| Formula | Space group | Functional | Result |
|---|---|---|---|
| MgCdGe2P4 | I-4 | HSE06 | magnetic moment per atom 0.00 μB/atom |
| ordered Sc₀.₂₅Ga₀.₇₅N | #8 | HSE06 | calculated min. direct gap 3.44 eV |
| CuCd2AlS4 | I-4 | AMSET without the carriers' screening of phonons (r²SCAN's bands fitted to HSE06's, with spin-orbit coupling) | relative contribution of polar optical phonons to electron scattering in the pure crystal at 600 K 95 %; ratio of the maximum n-type power factor along the best axis to the worst-axis power factor at the same carrier concentration (AMSET, 600 K) 1.1; maximum n-type power factor along the best axis at 600 K (AMSET) 4.1 μW/(cm K²); σ (AMSET, ne = 10¹⁹ cm⁻³, T = 600 K) 93 S/cm; AMSET carrier mobility at an n-type doping level of 10¹⁹ cm⁻³ and T = 600 K 58 cm² V⁻¹ s⁻¹ |
| stannite-type InZn₂CuSe₄ | - | HSE06+D3 | calculated energy gap 1.59 eV |